[r2SCAN+rVV10] Al2AgLiTe4 [I-4]: K_0 = 40 GPa
[r2SCAN+rVV10] ZrY2GeSe6 [P-1]: V/N = 24.4 Å³/atom
[r2SCAN+U] PdCuO2 [P2/m]: energy by which FM order is favored over the best competing order = -16 meV per magnetic atom
[r²SCAN] GaHf2O4 [P1]: heat of formation = -3.17 eV per atom
[r²SCAN] NbTaC2 [P63/mmc]: V/N = 11.1 Å³/atom
[r²SCAN] AlVBO4 [Imma]: total magnetic moment per atom = 0.00 Bohr magnetons per atom
[r²SCAN] ZrScMgN3 [C2/m]: shear modulus = 147 GPa, Young's modulus (Y) = 355 GPa
[HSE] FeCuO2 [R-3]: calculated direct band gap = 2.34 eV, mass density = 4.02 g/cm3, formation energy with respect to competing phases = 121 meV atom⁻¹ [experimental value: FeCuO2 (delafossite, R-3m): density 5.52 g/cm³ (calculated from cell of artificial material, X-ray density)]